DFT results

compound; case; functional; remark; workfunction [eV]
MoReS₄; two-dimensional structure, strained -1.6% along both in-plane axes; DFT (PBEsol); -; 4.37
ferrous bromide; two-dimensional structure, strained +2% along both in-plane axes; DFT (PBEsol); -; 5.19
nickel(II) telluride; two-dimensional structure, strained +1.2% along both in-plane axes; DFT (r2SCAN); -; 4.56
ZrTiSnTe₆; two-dimensional structure; DFT (PBEsol); -; 5.08
MoVS₄; two-dimensional structure; DFT (PBEsol); -; 5.97
Hf₂SSe₂Te; two-dimensional structure, strained -1.6% along both in-plane axes; DFT (PBE); doubtful; 4.85
VNI; two-dimensional structure; PW91; -; 3.91
NbSSe; two-dimensional structure; DFT (r2SCAN); doubtful; 5.96
Nb₂SeTe₃; two-dimensional structure; DFT (PBEsol); -; 5.12
NbSe2; sheet, +2.4% biaxial strain in its plane; SCAN; -; 5.72
ZrSnSe2Te2; sheet, +3% biaxial strain in its plane; DFT (PBE); doubtful; 5.50
carbon; two-dimensional structure, strained +2.4% along both in-plane axes; hybrid DFT (HSE06); doubtful; 4.50
CaSnSe2Te; sheet, on the lattice of PbSnSe2Te; optB86b-vdW; doubtful; 5.44
NbW₂S₅Se; two-dimensional structure, uniaxial ε = +3% along the shortest lattice translation; rev-vdW-DF2; doubtful; 5.87
Zr₂WTiSe₈; two-dimensional structure; DFT (PBE); -; 5.01
VSe2; sheet; DFT (r2SCAN); -; 5.15